Simulation summary

hydroxylated m-ZrO2(-111) slab with 4.5 bridge-bonded OH per nm² of surface, surface Zr atom (bonded to 6 O; 1.4 Å below the adsorbate-free surface's top heavy atom) beside intact adsorbed acetic acid, surface concentration Γ = 0.75 nm⁻²
functional: PBEsol ΔSCF on r²SCAN+rVV10 geometries
remark: its lab check passed, but had no case like this; its calibration, in a metal, may not carry over; at best metastable, as a reacted form is lower; a bond of the surface opens; less sure for a transition metal in a compound
core-level Zr 3d5/2 binding energy (from the vacuum level of the adsorbate-free surface, calibrated to one measured line): 186.07 eV